First-principles data

Q: What does r2SCAN give for orthorhombic Ag3Ga2Al [Pmmn]?
A: The permittivity at 633 nm (ε1) is -24 and the permittivity at 633 nm (ε2) is 26.

Task: estimate the r2SCAN result for monoclinic Ta6NbRu2 [C2/m].
Answer: permittivity at 633 nm (ε1) -2.7 and permittivity at 633 nm (ε2) 30